{"compound": "C₁₇H₁₃ClO₂", "space_group": "P2₁", "method": "r2SCAN+rVV10", "electron m* (∥ a) [m0]": 1.6, "electron m* (∥ b) [m0]": 5.5}
{"compound": "Na₄ZnU₃N₈", "space_group": "R3̄m", "method": "DFT-r2SCAN", "me* in the ab plane [m0]": 2.8, "me*[001] [m0]": 7.6}
{"compound": "Li2ZnBr4", "space_group": "Pnma", "method": "DFT-r2SCAN", "electron m* (∥ b) [m0]": 0.40, "me*[001] [m0]": 0.47, "electron m* (∥ a) [m0]": 0.53}
{"compound": "FePtSb₆", "space_group": "C2/m", "method": "r2SCAN+rVV10", "electron effective mass perpendicular to the ab plane [m0]": 0.21, "electron m* (∥ b) [m0]": 0.30, "electron m* (∥ a) [m0]": 0.51}
{"compound": "C24H26Br2Si2", "space_group": "P-1", "method": "r2SCAN+rVV10", "electron effective mass at 22° from the normal to the bc plane [m0]": 18, "electron effective mass at 12° from [11̄1̄] [m0]": 24}
{"compound": "MgV₄O₁₀", "space_group": "P1̄", "method": "r2SCAN+U", "effective mass of electrons at an angle of 34° to the crystallographic b axis [m0]": 1.9, "effective mass mn* for electrons 16° away from the a axis [m0]": 2.7, "electron effective mass along a direction 30° from the reciprocal axis c* [m0]": 7.1}
{"compound": "C₇H₆CuIN₄", "space_group": "P1̄", "method": "r2SCAN+rVV10", "electron effective mass at 4° from [11̄1] [m0]": 2.9, "electron effective mass at 21° from [111] [m0]": 4.2, "electron effective mass at 13° from [101̄] [m0]": 30}
{"compound": "Ba₂AcNbO₆", "space_group": "R3̄", "method": "DFT-r2SCAN", "me* in the ab plane [m0]": 0.97, "me*[001] [m0]": 0.92}